Crystal, Symmetry, Case, Method, Remark, Result
amorphous HfO2 with 6.7 OH per nm², -, "reaction O-H* + HfI4 → O-HfI3* + HI at a full inhibitor layer of butylphosphonic acid (bound by BuPO3H2 + OH* → PC4H10O3* + H2O; 3.3 per nm²), 1.19 nm² cell", r2SCAN+rVV10, "not checked against measurements; from a constrained structure, not a true saddle; one patch of a glass that a learned potential made; the true top may be higher", "transition-state level, with the zero of energy at the separated reactants 0.61 eV; energy barrier with respect to the adsorbed state 1.22 eV; ΔE‡ shift of the TS level by the inhibitor (inhibited − uninhibited, best site on each) 2.75 eV"
"aqueous conversion of [Sr(NO3)(H2O)8]⁺ (capped square antiprismatic, singlet, ligand bound by 1 O) to [Sr(NO3)(H2O)7]⁺ (tricapped trigonal prismatic, singlet, ligand bound by 2 O)", -, "balanced by liquid water; ligand, in any protonation state: nitrate", r2SCAN-D4/SMD//B3LYP-D4 with no outer waters, not checked against measurements, Gibbs energy change under standard-state conditions at 25 °C -13.1 kJ/mol
"Si2H6 on dried a-SiO2, free OH density 1.4 × 10¹⁴ cm⁻², with strained, exposed Si", -, "molecular adsorption, coverage 0.69 nm⁻²", r2SCAN+rVV10, "one small patch, and a learned potential made the glass; the surface is metastable, as it has a lower form; at best metastable, as a reacted form is lower in r2SCAN+rVV10; some Bader basins are ill defined", "total Bader charge summed over the adsorbate atoms, net of nuclear charge 0.03 e"
TiN (titanium(III) nitride), Fm-3m, W on Ti's site at the top of the slip by 1/2[1-10] on (110), PBEsol on r2SCAN geometries, not checked against measurements, "E_seg at the site nearest the fault plane, negative for binding -0.416 eV"
rock salt Al0.83Sc0.17N with O on 6.25% of the anion sites and compensating vacancies on 2.08% of the cation sites, -, "stress-free, one quasi-random Al39Sc8N45O3 cell", r2SCAN+rVV10, -, O effective coordination number 4.5; average bond length of O 2.028 Å
gaseous bis(1-dimethylamino-2-methyl-2-propoxo)tin (Sn(dmamp)2), -, "N atom (bonded to 3 C and Sn; one of 2 alike), isolated-molecule calculation", r2SCAN+rVV10, -, smallest bond length d(N–C) 1.46 Å; maximum bond distance r_max(N–C) 1.47 Å; bond distance R(N–Sn) 2.54 Å
Ge-Ge bond oxidation by aqueous H2O2 in wet etching of germanium (modeled as a GeF3-GeH3 cluster), -, "extra explicit H2O: 3, etchant: 1 mol/L, reaction type: multistep oxidation", r2SCAN-D4/SMD//B3LYP-D4, this method missed its lab check, G(product complex) − G(separated reactants) at 25 °C -373.3 kJ/mol
wurtzite GaN doped with 16.7% Y on the cation sites, -, "stress-free, Ga40Y8N48 SQS supercell, one configuration, monodomain", r2SCAN+rVV10, not checked against measurements, "33 component of the piezoelectric stress tensor e 1.36 C/m²; 31 component of the piezoelectric stress tensor e -0.59 C/m²; 15 component of the piezoelectric stress tensor e -0.36 C/m²; piezoelectric stress constant e31,f of a clamped thin film -1.14 C/m²"
hexagonal GaN (P63mc) in which Ge substitutes for 2.08% of the Ga (dopant concentration 9.2×10²⁰ cm⁻³), -, "periodic dopants in the neutral charge state, lattice vectors of the r2SCAN-relaxed undoped host, spin-orbit effects omitted", TASK on r2SCAN geometries, not checked against measurements, EF − EC (undoped host with the same number of electrons in jellium) 1.161 eV
low-density a-InGaZnO4 (ρ = 5.24 g/cm³), -, "In atom (bonded to 6 O; 2.71 Å from the defect) at interstitial H (charge +1; as a hydroxyl; nearest metals Zn at 2.4 Å, Zn at 2.4 Å, In at 2.7 Å, In at 2.7 Å and In at 2.7 Å)", LAK on r2SCAN geometries, "such values missed their lab check, which had only other elements; a learned potential made the glass", quadrupole coupling constant C_Q of ¹¹⁵In -108 MHz
CBrI + H⁺ + 2e⁻ channel in the electron ionization of gas-phase CHBrI, -, -, CCSD(T)//ωB97X-D3(BJ), not checked against measurements, 0 K thermochemical threshold energy 17.34 eV
aqueous [GaBr(H2O)5]²⁺, -, "octahedral, singlet", B3LYP-D4/C-PCM with no outer waters, -, r(Ga–Br) 2.401 Å; length of the shortest Ga–OH₂ bond 2.022 Å; longest Ga–O(H2O) bond 2.046 Å
wurtzite GaN doped with 16.7% La on the cation sites, -, "(0001) thin film under +3% biaxial strain, one quasirandom Ga40La8N48 supercell", LDA, not checked against measurements, "basal-plane static dielectric constant at fixed strain 14.06; κ33 (static, fixed strain) 15.40"
4H-SiC (P63mc) with Sb on 2.08% of the Si sites (1.0×10²¹ cm⁻³), -, "periodic array of neutral dopants, site beside 4 C (hexagonal), at the undoped r2SCAN lattice, site symmetry 3m, no spin-orbit coupling", HSE06 on r2SCAN geometries, "this method missed its lab check; another form is close in energy, and other methods may prefer it", "computed energy gap change due to doping, between the band edges of host character -0.051 eV"
an isolated pair of neutral Zr and Mo atoms, -, "lowest electronic state found, relative to the separate atoms", scalar-relativistic MP2, not checked against measurements, pair potential V(r) at r = 0.5 Å 2468.0 eV; pair potential V(r) at r = 0.6 Å 1372.5 eV; pair potential V(r) at r = 0.7 Å 822.5 eV; pair potential V(r) at r = 0.8 Å 503.6 eV; pair potential V(r) at r = 0.9 Å 304.7 eV; pair potential V(r) at r = 1 Å 182.5 eV
Ru, P63/mmc, "jump of one solute In atom into a neighboring Ru vacancy, 2.64 Å jump with fractional vector 0.33, 0.67, 0.5", PBEsol + a wind-force scattering model, the same calculation in r2SCAN missed its lab check; its sign is often wrong in transition metals, wind effective charge–resistivity product K for current along the hop direction (negative if the atom is pushed with the electrons) 70 uOhm cm
Cu, Fm-3m, "Mg-Cl pair (Mg on Cu's site and Cl on Cu's site), 108-site supercell, 2.51 Å apart, on lattice sites 2.53 Å apart, sharing 4 host neighbours", PBEsol on rescaled r2SCAN geometries, the same calculation in r2SCAN missed its lab check on indium's pairs in Cu and Ag, Eb (positive if bound) 0.216 eV
the aqueous cleavage of the Hf-O bond of Hf(OH)3-OY(OH)2(H2O) (a cluster model of doped or mixed HfO2) by HF2⁻, -, "3 further explicit waters, etchant at 1 mol/L, a path on which the metal first binds the new group", PBE0-D3(BJ)/SMD//B3LYP-D4, "this method missed its lab check; includes the metal's uptake of water; the metal may hold too few waters; forms with a further bridge, which can be much lower, were left out", "ΔG of the reactant complex vs. separated reactants (25 °C) -78.9 kJ/mol; relative Gibbs energy of TS1 (Hf-F formation, 25 °C, separated reactants taken as zero) -46.6 kJ/mol; free-energy difference at 25 °C (first intermediate, with the bond intact and a non-water entering group attached to the metal, minus separated reactants) -119.0 kJ/mol; G_rel of the 2nd TS (H transfer, 25 °C, reference: reactants at infinite separation) -88.2 kJ/mol; ΔG(separated reactants → Int2) at 25 °C, with the bond still intact and a new ligand other than water on the metal -91.1 kJ/mol; G(product complex) − G(separated reactants) at 25 °C -128.4 kJ/mol"
the gas-phase reaction SiH3(SMe) → SiH2 + MeSH, -, -, transition-state theory on r2SCAN-D4//PBE0-D3(BJ), not checked against measurements; the saddle lies below the separated products, log10 k∞ (s⁻¹) at 200 °C -15.2; log10 k∞ (s⁻¹) at 300 °C -9.4; log10 k∞ (s⁻¹) at 400 °C -5.4
corundum (aluminum(III) oxide), -, "vacancy–hydrogen defect pair (Vac_Al–H_i), charge 0, spin 1, about C1 symmetry, nucleus: Al with 6 O at 1.83 to 1.96 Å, 1.87 Å from the atom with the most spin", HSE06, the ground state is unsure; the isotropic part lacks core polarization, a_iso(²⁷Al) -12.6 MHz; axial hyperfine coupling constant b of ²⁷Al with A∥ = a + 2b 0.66 MHz
"Mo(110), with half a layer of O in threefold hollows (2×1)", -, "C atom (bonded to 3 H and C; one of 2 alike) of intact adsorbed ZnEt2, coverage 0.89 per nm²", r2SCAN on r2SCAN+rVV10 geometries, "at best metastable, as a reacted form is lower", "net Bader charge of the carbon atom in the ground state 0.06 e; C Bader charge (core-hole state, incl. hole charge) -1.09 e; gain in QTAIM electron population of the adsorbate due to the core hole (exaggerates the charge transfer) 0.43; range of initial-state C 1s core-level shifts among like atoms (max − min) 0.25 eV"
Si3N4 with an overlayer of SiO2, -, Si atom (bonded to 3 N at 1.69 to 1.79 Å and 1 Si at 2.53 Å; 1.8 Å from the defect's centre; 6.7 Å into the amorphous Si3N4 from the interface) at an N vacancy (charge -1; 5.8 Å into the amorphous Si3N4 from the interface) in a stack, r2SCAN ΔSCF on HSE06 geometries, atoms' shifts narrowly missed their lab check; one small model of the interface; the frozen core made Si's shifts 12% too large in test molecules, Si 2p core-level shift relative to the same atom in the defect-free structure -1.48 eV
CuAl2 (copper dialuminide), I4/mcm, "dissolved W, Δμi ≤ 0 and vacancy E_f ≥ 0 as the only bounds on the rich limits, no limits from other compounds", r²SCAN, this method missed its lab check, "Cu-rich equilibrium activation enthalpy of diffusion via V_Al, with its most stable site as the zero of energy 2.14 eV; equilibrium Ea for Al-vacancy-assisted diffusion from the ground-state site, Al-rich 2.38 eV"
bare C54-TiSi2(001), -, "Cl atom (in Cl3Si; bonded to Si) of reacted SiCl4 (split into Cl3Si (on Si and Ti) and Cl (on Ti)), coverage 0.64 per nm²", PBEsol ΔSCF on r2SCAN+rVV10 geometries, "its lab check passed, but had no case like this; the thin slab distorts; the surface is metastable, as it has a lower form; other products may be lower", chlorine 2p3/2 electron binding energy below the Fermi level after calibration against a single experimental peak 199.93 eV
AlN (aluminium nitride), -, "hydrogen–hydrogen defect pair (H_i–H_i), charge 0, C3v symmetry, local vibrational mode: the 3rd highest of 3, mainly a rattling of the whole H2 molecule", HSE06 at r2SCAN's lattice, -, harmonic wavenumber 973 cm⁻¹
In_Al substitutional defect at the 180° DW on (10-10) in wz-AlN, -, "IDB* zigzag wall, q = 0, 93 Å² of wall per defect", HSE06 on r2SCAN+rVV10 geometries, not checked against measurements, Eb to the domain wall (positive if attractive) 0.006 eV; abs(ΔE) between the two domains 0.000 eV
amorphous oxide of In and Ga in the atomic ratio 3:1, -, "Ga atom (bonded to 5 O at 1.82 to 2.10 Å), defect-free quenched configuration #4", HSE06 on r2SCAN geometries, such values missed their lab check; a learned potential made the glass, ⁷¹Ga quadrupole coupling constant (C_Q) 16.6 MHz
"amorphous multicomponent oxide with In, Ga and Zn cations in a mole ratio of 2:2:1", -, "O atom (bonded to 2 In and 1 Zn; 3.34 Å from the defect) at interstitial H (charge -1; as H on metal; nearest metals In at 1.7 Å, In at 3.1 Å, In at 3.2 Å, Ga at 3.4 Å and Ga at 3.5 Å)", r²SCAN, such values missed their lab check; a learned potential made the glass; usually not the lowest form at this charge; includes a lasting rearrangement of the glass, ¹⁷O quadrupole coupling C_Q (eQV_zz/h) 4.91 MHz; asymmetry parameter η of the electric field gradient tensor 0.69
"amorphous multicomponent oxide with In, Ga and Zn cations in a mole ratio of 2:1:1", -, "In atom (neighbours O at 2.18, 2.21, 2.27, 2.32, 2.34 and 2.45 Å; nearest metal Zn at 3.03 Å; 4.38 Å from the defect) at an O vacancy (charge +1; the missing O was bonded to 1 In and 2 Ga; nearest metals Ga at 1.8 Å, In at 2.0 Å, Ga at 2.2 Å, Zn at 3.4 Å and In at 3.6 Å)", HSE06 on r2SCAN geometries, a learned potential made the glass; this form is never the stable one in HSE06, s-orbital spin population in the atom's PAW sphere 0.004 electrons; p contribution to the atom's net spin in its projector augmented-wave (PAW) sphere 0.001 electrons; local d spin magnetization in the PAW sphere 0.000 electrons
electron-impact dissociative attachment of CF2BrCF2Br gas forming CF2BrCFBr and F⁻, -, "parent molecule: 1,2-dibromotetrafluoroethane", r2SCAN-D4//ωB97X-D3(BJ), not checked against measurements, 0 K thermochemical threshold energy 1.44 eV
amorphous Ga-Zn oxide (Ga:Zn = 1:5), -, "O atom (bonded to 1 Ga and 2 Zn; 3.58 Å from the defect) at interstitial H (charge -1; as a hydroxyl; nearest metals Ga at 2.4 Å, Zn at 2.5 Å, Zn at 2.5 Å, Zn at 2.6 Å and Zn at 3.0 Å)", r²SCAN, "not checked against measurements; a learned potential made the glass; it may ionize in a larger cell; metals trap two of the electrons, and in HSE06 such forms are almost never as stable as charge +1; includes a lasting rearrangement of the glass; without the cell's charged background, about 0.2 eV higher per unit of positive charge; with the core hole its sign may differ", "O 1s binding energy shift in the initial-state approximation, relative to the O mean in the pristine film -0.36 eV; change in the atom's initial-state O 1s binding energy on introducing the defect -0.09 eV"
SiH2N(CH3)2 on the Si/Ti-terminated (0001) surface of Ti5Si3, -, -, rev-vdW-DF2, the program warned about an electronic state, nearest-neighbour N_ads–Ti_surf distance 2.35 Å; nearest-neighbour Si_ads–Ti_surf distance 2.50 Å; C-N bond length of the adsorbed species 1.48 Å; N-Si bond length of the adsorbed species 1.80 Å; Si-H bond length of the adsorbed species 1.56 Å